DFT results

Task: estimate the ωB97M-V/SMD//B3LYP-D4 with 12 explicit outer waters result for the aqueous [WO2(H2SiO4)(H3SiO4)(OH)(H2O)]²⁻ ion (octahedral, singlet, ligand bound by 2 O, protonated at O ×5; ligand, in any protonation state: silicate).
Answer: net intrinsic atomic orbital charge of the outer-sphere water molecules -0.40 e

Task: estimate the RPBE result for CoFe [Pm-3m] (in shear on (110) along [1-11], other stresses relaxed).
Answer: τ_true at shear strain γ = 21% 8.24 GPa

Q: What does r2SCAN meta-GGA give for an In atom (bonded to 6 O; 3.56 Å from the defect) at an O vacancy (charge +2; the missing O was bonded to 2 In and 2 Zn; nearest metals In at 2.4 Å, In at 2.5 Å, Zn at 2.5 Å, Zn at 2.9 Å and Zn at 2.9 Å) in amorphous In-Zn oxide (In:Zn = 1:3) (remark: not checked against measurements; a learned potential made the glass; without the cell's charged background, about 0.2 eV higher per unit of positive charge; with the core hole its sign may differ)?
A: The initial-state indium 1s core-electron binding energy minus its mean value in the film without defects is -0.07 eV and the In 1s binding energy shift without final-state effects, relative to the same atom in the absence of the defect is -0.09 eV.

Q: What does r2SCAN meta-GGA give for an Si-backed O dangling bond (one Si neighbour) near the SiO2/Si(111) interface (d_int = 4.2 Å (in a-SiO2, from interface #1)) (remark: one site in one model; shallow levels aren't counted; the defect moves or rebonds away from this site; its rebonding leaves an atom further out short of a bond)?
A: The charge state stable for all Fermi levels in the Si band gap is 0.00 e.

Q: What does r2SCAN+rVV10 give for the etch step *AlF2 + *O + HF(g) + H2O(g) → *AlF2-F + *O-H + H2O(g), where F is shared with Al (HF splitting its H-F bond over AlF2 and O, with H2O as the proton's relay) on a-Al2O3 with 7.2 F atoms/nm² (Al site with initial bonds d(Al–F) = 1.65 and 1.72 Å, d(Al–O) = 1.79 and 1.82 Å, A_cell = 1.11 nm²) (remark: not checked against measurements; one patch of a glass that a learned potential made; one site of one small amorphous model; the surface is metastable, as it has a lower form)?
A: The total adsorption energy of the two co-adsorbed reactants (negative for exothermic adsorption) is -2.28 eV.

Q: What does HSE06 hybrid DFT give for a pair made of a substitutional Fe impurity at the Ga site and a substitutional Ge impurity at the Ga site in wurtzite gallium mononitride (charge 0, spin 2, about C1 symmetry, nucleus: Ga with 4 N at 1.91 to 1.96 Å, 3.19 Å from the atom with the most spin)?
A: The ⁶⁹Ga nuclear quadrupole coupling eQV_zz/h is -10.4 MHz, the quadrupolar asymmetry parameter ηQ is 0.31, the Voronoi spin population of the atom is 0.006 electrons, the spin-up minus spin-down s occupation in the atom's PAW sphere is 0.002 electrons, the p-projected spin magnetization within the atom's PAW sphere is 0.003 electrons and the Nd↑ − Nd↓ in the atom's PAW sphere is 0.002 electrons.

Task: estimate the ωB97M-V/SMD//B3LYP-D4 result for the fifth transition state in the aqueous oxidation of the Ge-Si bond of Ge(OH)3-SiH3 (a cluster model of SiGe) by H2O2 with F⁻ (3 further explicit waters, etchant at 1 mol/L, its parts already together, multistep oxidation; at this point: Ge-O forms, O-O breaks and H transfer).
Answer: q_IAO(central Ge) 0.93 e, q_IAO(leaving Si) 1.02 e and Ge-O Wiberg bond order (forming bond) 0.32

Task: estimate the r2SCAN meta-GGA result for a Zn atom (bonded to 5 O; 3.36 Å from the defect) at an O vacancy with one H 3.8 Å away (charge -1; as H on metal; the missing O was bonded to 3 Ga; the metals nearest to the vacant site are Ga at 1.4 Å, In at 2.1 Å, Zn at 2.4 Å, Ga at 3.3 Å and Ga at 3.4 Å) in amorphous In-Ga-Zn oxide (In:Ga:Zn = 1:3:2) (remark: such values missed their lab check; a learned potential made the glass; metals trap two of the electrons, and in HSE06 such forms are almost never as stable as charge +1).
Answer: electric quadrupole interaction constant C_Q(⁶⁷Zn) -11.0 MHz and ηQ 0.84

Task: estimate the HSE06 hybrid DFT result for Mo at an interstitial site in ordered Mg0.5Zn0.5O [Pmc21] (alloy with an ordered atomic arrangement) (remark: a lower state may be missing; less sure for a partly filled d or f shell; a charge may not be stable; the host's gap may be too narrow; this method missed its lab check).
Answer: (+3/+2) thermodynamic transition level above the valence band edge 2.04 eV and (+3/+2) thermodynamic transition level below the conduction band edge 1.82 eV

Task: estimate the HSE06 hybrid DFT result for a pair made of a substitutional Li impurity at the Al site and a substitutional Y impurity at the Al site in wurtzite aluminium nitride [P63mc] (charge -1, spin 1/2, about Cs symmetry, nucleus: N with 3 Al at 1.82 to 1.84 Å and 1 Li at 1.95 Å, 3.08 Å from the atom with the most spin, mean of 2 alike).
Answer: principal component of A(¹⁴N) with the smallest absolute value 2.27 MHz, nitrogen-14 hyperfine interaction tensor eigenvalue with the middle absolute value 2.27 MHz, ¹⁴N hyperfine A-tensor eigenvalue with the largest absolute value 12.1 MHz and core-polarization contribution to the ¹⁴N isotropic hyperfine coupling constant -3.08 MHz

Q: What does DD-PBE0 on HSE06 geometries give for a substitutional Ag impurity at the Ti site in tetragonal strontium titanium oxide [I4/mcm] (charge -2, spin 1/2, about Ci symmetry, nucleus: O with 2 Ti at 1.88 to 2.01 Å and 2 Sr at 2.57 to 2.65 Å, 5.9 Å from the atom with the most spin, mean of 2 alike) (remark: some of the distortion may be the host's own)?
A: The ¹⁷O isotropic hyperfine coupling constant is -2.57 MHz, the anisotropic ¹⁷O hyperfine coupling constant b (A∥ = a + 2b) is -0.71 MHz, the e²qQ/h for ¹⁷O is -0.75 MHz and the Voronoi spin population of the atom is 0.004 electrons.

Q: What does rev-vdW-DF2 give for the band of the Si-H stretch of SiH bonded to Ge and two Si (one mode per cell) at the reacting site before the step H* + H* → H2(g) (at the two atoms of one dimer (Si-H and Si-H)) on otherwise clean Si0.75Ge0.25(001)-2×1 (2.4 nm² surface cell)?
A: The wave number (harmonic) is 2079 cm^-1.

Q: What does RPBE//r2SCAN+rVV10 give for the removal of one surface atom as Ta(g) on initially bare Ta(110), after adsorbing 3.3 Cl per nm² (0.92 nm² cell) (remark: not checked against measurements; an upper bound)?
A: The E_rem, lowest value among the sites found, any ligands sourced from the surface is 8.90 eV.

Q: What does HSE06 hybrid DFT give for Pd at an interstitial site in ordered In0.25Al0.75As [P-43m] (ordered alloy, chemical potentials referenced to the elemental phases) (remark: a lower state may be missing; a hybrid suits this metal reservoir poorly; not checked against measurements)?
A: The defect formation enthalpy with the Fermi energy at midgap is 0.37 eV, the q minimizing the formation energy E_f(q) at EF = Eg/2 above the VBM is 0.00 e, the E_form at the VBM (q = +1) is 0.29 eV and the E_form at the VBM (q = 0) is 0.37 eV.

Q: What does r2SCAN with HSE06 band edges give for a substitutional S impurity at the Se site in ordered Mg0.125Zn0.875Se [F-43m] (ordered alloy, 16e site, 3 Zn + 1 Mg neighbours at a mean 2.47 Å, pure elements as reservoirs) (remark: not checked against measurements)?
A: The defect formation enthalpy with the Fermi energy at midgap is -0.27 eV and the q minimizing the formation energy E_f(q) at EF = Eg/2 above the VBM is 0.00 e.

Q: What does RPBE//rev-vdW-DF2 give for CH2 on Ru(0001) with 5.9 preadsorbed C2H5 per nm² (supercell area of 1.02 nm²) (remark: the same calculation in rev-vdW-DF2 missed its lab check on clean surfaces; the layer rearranges into a higher form than its reference, and a lower one may exist)?
A: The formation energy referenced to gas-phase CH4 and H2 is 1.57 eV and the weakening of adsorption relative to the clean surface (positive if weaker) is 0.63 eV.

Task: estimate the LAK on r2SCAN geometries result for an O atom (bonded to 3 Ga at 1.89 to 1.93 Å) in amorphous 1:2:1 indium-gallium-zinc oxide (no defects, quench #5) (remark: such values missed their lab check; a learned potential made the glass).
Answer: ¹⁷O quadrupolar coupling constant C_Q 4.36 MHz

Task: estimate the LAK on r2SCAN geometries result for an O atom (bonded to 2 In, 1 Ga and 1 Zn; 3.54 Å from the defect) at interstitial H (charge +1; as a hydroxyl; nearest metals Ga at 2.3 Å, Zn at 2.5 Å, In at 2.6 Å, Ga at 3.0 Å and In at 3.2 Å) in amorphous 2:3:1 indium-gallium-zinc oxide (remark: such values missed their lab check; a learned potential made the glass).
Answer: ¹⁷O quadrupolar coupling constant C_Q -2.28 MHz

Q: What does r2SCAN meta-GGA give for dissolved Ag in ScAl [Pm-3m] (rich limits set by the pure elements or spontaneous vacancies, ignoring other compounds) (remark: this method missed its lab check; this route is in doubt)?
A: The activation energy for Sc-vacancy-mediated diffusion at equilibrium under Sc-rich conditions, referenced to the most stable site is 4.32 eV, the activation energy for Al-vacancy-mediated diffusion at equilibrium under Sc-rich conditions, referenced to the most stable site is 3.18 eV, the activation energy for Sc-vacancy-mediated diffusion at equilibrium under Al-rich conditions, referenced to the most stable site is 1.79 eV and the activation energy for Al-vacancy-mediated diffusion at equilibrium under Al-rich conditions, referenced to the most stable site is 4.59 eV.

Task: estimate the r2SCAN meta-GGA result for Bi on Ni's site in amorphous Ni60Nb40 (mean over sites) (remark: a learned potential made the glass).
Answer: QTAIM charge of Bi -0.42 e, VB(Bi) 21.3 Å3, magnetic moment on Bi 0 μ_B and NN distance around Bi 2.54 Å

Task: estimate the HSE06 ΔSCF on r2SCAN+rVV10 geometries result for a Cl atom (in Cl3Zr; bonded to Zr; one of 3 alike) of the adsorbed product of the step Si-H* + ZrCl4 → Si-ZrCl3* + HCl on Si0.5Ge0.5(100)-(2×1) slab whose dimer atoms each carry one H (adsorption density 0.82 nm⁻²) (remark: not checked against measurements; one random arrangement of the alloy; the product may have lower forms).
Answer: Cl 2p3/2 XPS chemical shift referenced to the Cl atom bonded to Zr in the free ZrCl4 molecule -2.01 eV

Q: What does r2SCAN meta-GGA give for an O atom (neighbours Zn at 1.88 Å (which has 4 O), Zn at 2.01 Å (5 O), In at 2.12 Å (6 O); 2.95 Å from the defect) at an O vacancy (charge +2; the missing O was bonded to 2 In and 1 Zn; nearest metals In at 2.1 Å, Zn at 2.4 Å, In at 3.0 Å, Zn at 3.0 Å and In at 3.2 Å) in amorphous In-Zn oxide (In:Zn = 2:1) (remark: not checked against measurements; a learned potential made the glass; includes a lasting rearrangement of the glass; without the cell's charged background, about 0.2 eV higher per unit of positive charge; with the core hole its sign may differ)?
A: The initial-state oxygen 1s core-electron binding energy minus its mean value in the film without defects is -0.87 eV and the O 1s binding energy shift without final-state effects, relative to the same atom in the absence of the defect is -0.74 eV.

Task: estimate the rev-vdW-DF2 result for Co(tmeda)Cl2 adsorbed on Si-terminated CoSi2(111) precovered with 6.1 Co per nm² (1.49 nm² cell, tmeda: tetramethylethylenediamine) (remark: an adsorbed state may be short-lived).
Answer: shortest adsorbate-to-substrate Co–Si bond distance 2.36 Å, shortest Co(adsorbate)–Co(surface) bond length 2.57 Å, shortest adsorbate-to-substrate Cl–Co bond distance 2.23 Å, shortest adsorbate-to-substrate Cl–Si bond distance 2.72 Å, max. Co-N bond length (adsorbate) 2.27 Å and max. C-N bond length (adsorbate) 1.48 Å

Q: What does r2SCAN meta-GGA give for an O atom (bonded to 3 In and 1 Ga; 2.77 Å from the defect) at an O vacancy holding one H (charge -1; as H on metal; the missing O was bonded to 3 In and 1 Ga; nearest metals In at 2.1 Å, In at 2.2 Å, Ga at 2.5 Å, In at 2.7 Å and In at 3.6 Å) in amorphous In-Ga-O with In:Ga = 3:1 (remark: such values missed their lab check; a learned potential made the glass; it may ionize in a larger cell; metals trap two of the electrons, and in HSE06 such forms are almost never as stable as charge +1)?
A: The ¹⁷O quadrupolar coupling constant C_Q is 3.99 MHz and the ηQ is 0.70.

Task: estimate the r2SCAN+rVV10 result for a gain peak (mostly the umbrella of CH3 bonded to C) in the infrared difference spectrum (after less before, reacting groups only, field normal to the surface, 20 cm-1 line width) of the step O-H* + SiMe3(NEt2) → O-SiMe2(NEt2)* + CH4 on a-SiO2 terminated by OH at an areal density of 4.1 nm⁻² (1.5 nm² surface cell) (remark: not checked against measurements; one small patch, and a learned potential made the glass; the product may have lower forms).
Answer: gain in integrated IR intensity per cell, taken as that of one line of matching height 10 km/mol

Q: What does BEEF-vdW on rescaled rev-vdW-DF2 geometries give for O penetration into Pt(111) (14.8 oxygen adatoms per square nanometer (7 per cell), all left on the surface but the most weakly bound, which moves from its best surface site to its best buried site no deeper than 2.15 Å) (remark: not checked against measurements; metastable, as a structure with a displaced host atom lies over 1 eV lower; the saddle leads to a state with a displaced host atom; not the effective barrier, as the route passes a lower minimum that would trap the atom)?
A: The ETS − EIS without zero-point energy is 0.24 eV.

Task: estimate the rev-vdW-DF2 result for an ordered monolayer of the alcohol C18H38O (R-OH → RO* + H*, R = octadecyl, H* on a surface anion) on unmodified ZrO2(001) in the monoclinic phase (remark: not checked against measurements; the surface may rebuild to a lower form; a small difference, which magnifies errors).
Answer: differential reaction energy per molecule from 2.48 to 3.73 molecules/nm² (negative = favorable) -3.4 eV

Task: estimate the rev-vdW-DF2 result for the band of the Ga-O stretch of OH bonded to Ga (one mode per cell) at the reacting site before the step O-H* + O-SiH2(NEt2)* → (O)2SiH2* + HNEt2 (earlier: SiH2(NEt2)2 binds at O-H and loses NEt2 as HNEt2) on amorphous InGaZnO4 with 6.9 OH per nm² (1.2 nm² cell) (remark: not checked against measurements; one small patch, and a learned potential made the glass).
Answer: IR intensity per cell with the field normal to the surface 16 km/mol

Task: estimate the rev-vdW-DF2 result for the band of the Si-O stretch of O bonded to three La and Si (mixed with the symmetric N-C stretch of CH3 bonded to N; the higher in wavenumber of 2 such; one mode per cell) at the reacting site after the step SiMe3(NMe2) → SiMe3* + NMe2* on bare hexagonal-structure La2O3(0001) slab (1.2 nm² surface cell) (remark: the product may have lower forms).
Answer: bond length averaged over the stretching bonds 1.672 Å

Q: What does HSE06 hybrid DFT give for wurtzite Zn0.67Mg0.33O doped with Sc (12.5% of cation sites), charge-compensated by cation vacancies (6.25% of cation sites) (zero external stress, random alloy modelled by one Zn23Mg16Sc6O48 SQS) (remark: this method missed its lab check)?
A: The calculated band gap (counting any defect levels) is 3.00 eV.

Task: estimate the DD-r2SCAN result for a pair made of a substitutional B impurity at the Si site and a Si-on-N antisite in beta-trisilicon tetranitride [P63/m] (N site, CN = 3 (Si), d_avg = 1.73 Å, M = 0 μB (q = 0), 1 μB (q = -1)) (remark: the same atoms are lower as another defect; one charge is never the lowest (negative U); such values missed their lab check).
Answer: vertical emission energy for radiative electron capture at charge state 0 0.61 eV, vertical absorption energy for exciting an electron from the defect at charge -1 to the conduction band 3.33 eV, vertical emission energy for recombination of a valence band hole with the defect in charge state -1 3.62 eV and vertical photoionisation energy for hole release from charge state 0 6.35 eV

Q: What does r2SCAN meta-GGA give for rutile GeO2 (P42/mnm) containing 1.5×10²¹ cm⁻³ substitutional H on O sites (2.08% site fraction) (non-SOC calculation, ordered array of neutral impurities, host at its undoped r2SCAN lattice constants) (remark: the same calculation in HSE06 missed its lab check; the Fermi level is uncertain)?
A: The EF − EV is 3.589 eV and the blue shift of the absorption edge is 1.372 eV.